| crystal | system | theory | remark | QCC C_Q for In-115 [MHz] |
|---|---|---|---|---|
| amorphous InGaZnO4 (cooled at 270 K/ps) | In atom (bonded to 5 O; 3.71 Å from the defect) at interstitial H (charge +1; as a hydroxyl; nearest metals Ga at 2.5 Å, In at 2.7 Å, Zn at 3.0 Å, In at 3.2 Å and Ga at 3.6 Å) | LAK on r²SCAN geometries | such values missed their lab check, which had only other elements; a learned potential made the glass | -167 |